vdW-DF3-opt2 predicts that GdPd (space group Cmcm, orthorhombic) (remark: in its own antiferromagnetic order) has a net magnetic moment of 0.00 μB per atom.
HSE06+D3 gives LB4 (space group I4₁cd, tetragonal) a lattice constant a of 9.383 Å and a lattice constant c of 10.305 Å. Experimentally, it has a = 9.477, c = 10.286 Å (tetragonal).
HSE06 gives sodium indate (space group R-3m, rhombohedral) a volume of 12.4 Å³ per atom.
LAK predicts that Sr₂SnS₃F₂ (space group Pnma, orthorhombic) has a formation energy of -2.45 eV per atom.